Simulation summary

orthorhombic BLa6N3O6 (Cmcm, orthorhombic) by DFT-r2SCAN => shear modulus 58 GPa, Young's modulus (Y) 152 GPa
hexagonal B6Sc2Ta (P6/mmm, hexagonal) by r2SCAN+rVV10 => shear modulus 248 GPa, Young's modulus (Y) 554 GPa
rock-salt TaC (Fm-3m) by DFT-PBEsol => shear modulus 232 GPa, Young's modulus (Y) 570 GPa; vs observed: shear modulus = 221 GPa, Young's modulus = 560 GPa
monoclinic Ba2O8V2Zn (P2_1/c, monoclinic) by DFT-r2SCAN => shear modulus 28 GPa, Young's modulus (Y) 75 GPa
tetragonal La5RuTe4 (I4/m, tetragonal) by r2SCAN+rVV10 => shear modulus 28 GPa, Young's modulus (Y) 72 GPa
La3MgBi5 (P63/mcm) by DFT-PBEsol => shear modulus 18 GPa, Young's modulus (Y) 49 GPa
hexagonal Co3SiU2 (P6_3/mmc, hexagonal) by DFT-r2SCAN => shear modulus 85 GPa, Young's modulus (Y) 220 GPa
tetragonal AgMn31N32 (I4/mmm, tetragonal) by DFT-r2SCAN => shear modulus 121 GPa, Young's modulus (Y) 304 GPa
ScGa7N8 (Cm) by r2SCAN+rVV10 => shear modulus 94 GPa, Young's modulus (Y) 242 GPa
hexagonal Bi2FeZr6 (P-62m, hexagonal) by DFT-r2SCAN => shear modulus 50 GPa, Young's modulus (Y) 128 GPa
orthorhombic NiSi4Ti4 (Pnma, orthorhombic) by DFT-r2SCAN => shear modulus 73 GPa, Young's modulus (Y) 189 GPa
hexagonal Ba5Li2O15W3 (P6_3mc, hexagonal) by r2SCAN+rVV10 => shear modulus 59 GPa, Young's modulus (Y) 149 GPa
monoclinic Ni(C2H3N)2Br2·4H2O (P2_1/c, monoclinic) by r2SCAN+rVV10 => shear modulus 6 GPa, Young's modulus (Y) 17 GPa
monoclinic AgSb3Sn2 (Cc, monoclinic) by r2SCAN+rVV10 => shear modulus 18 GPa, Young's modulus (Y) 47 GPa
tetragonal NThTl (P4/nmm, tetragonal) by DFT-r2SCAN => shear modulus 20 GPa, Young's modulus (Y) 55 GPa
tetragonal AuSr4Zn3 (P4/mmm, tetragonal) by DFT-r2SCAN => shear modulus 19 GPa, Young's modulus (Y) 47 GPa
TaIn15As16 (I-43m) by r2SCAN+rVV10 => shear modulus 27 GPa, Young's modulus (Y) 70 GPa
hexagonal Ca9Si5 (P6_3/m, hexagonal) by DFT-r2SCAN => shear modulus 27 GPa, Young's modulus (Y) 66 GPa
triclinic Be35CoSe36 (P1, triclinic) by DFT-r2SCAN => shear modulus 38 GPa, Young's modulus (Y) 92 GPa
orthorhombic N4Sc3Ta (Cmmm, orthorhombic) by DFT-r2SCAN => shear modulus 187 GPa, Young's modulus (Y) 449 GPa
hexagonal Al3CoGd3Si2 (P-62m, hexagonal) by DFT-r2SCAN => shear modulus 73 GPa, Young's modulus (Y) 175 GPa
orthorhombic Al2CaSe4 (Cccm, orthorhombic) by DFT-r2SCAN => shear modulus 21 GPa, Young's modulus (Y) 53 GPa
(CH7N4)(C3H2O5N5) (P-1) by r2SCAN+rVV10 => shear modulus 12 GPa, Young's modulus (Y) 31 GPa
trigonal BaN4V2 (P-31m, trigonal) by DFT-r2SCAN => shear modulus 42 GPa, Young's modulus (Y) 108 GPa
orthorhombic Au3Zr (Pmmn, orthorhombic) by r2SCAN+rVV10 => shear modulus 52 GPa, Young's modulus (Y) 142 GPa
rhombohedral In3ScSe6 (R3, rhombohedral) by DFT-r2SCAN => shear modulus 22 GPa, Young's modulus (Y) 60 GPa
orthorhombic O4Ti2V (Fdd2, orthorhombic) by r2SCAN+U => shear modulus 86 GPa, Young's modulus (Y) 221 GPa
hexagonal Hg3KPd2 (P6/mmm, hexagonal) by DFT-r2SCAN => shear modulus 19 GPa, Young's modulus (Y) 50 GPa
Sr4LaSe5 (I4/mmm) by DFT-r2SCAN => shear modulus 32 GPa, Young's modulus (Y) 79 GPa
Zn2SeS (P-4m2) by DFT-r2SCAN => shear modulus 33 GPa, Young's modulus (Y) 85 GPa
hexagonal Hf3Se2 (P6_3/mmc, hexagonal) by r2SCAN+rVV10 => shear modulus 80 GPa, Young's modulus (Y) 201 GPa
beta-NV2 (P-31m, trigonal) by DFT-PBEsol => shear modulus 157 GPa, Young's modulus (Y) 399 GPa